Crystal, Case, Method, Remark, Potential energy change ΔE_pot from the resting slab and far-off projectile [eV]
W(100) without adsorbates, "one impact of a neutral 15 eV He atom, incident along the normal, on a line that passes 0.90 Å from W at the top and 1.31 Å from W 1.5 Å below the top, slab at 0 K, at the moment of the greatest force on the projectile", RPBE on r2SCAN geometries, "not checked against measurements; one trajectory, not a mean", 9.29
"Si(100)-(2×1), with one Br on each dimer atom", "one impact of a neutral 25 eV Ar atom, incident along the normal, aimed at a point 0.1 Å from the highest atom, which is Br, on a line that passes 0.10 Å from Br 2.1 Å above the top and 0.70 Å from Si at the top, slab at 0 K, at the moment of the greatest force on the projectile", r2SCAN+rVV10 on r2SCAN geometries, "not checked against measurements; one trajectory, not a mean", 17.74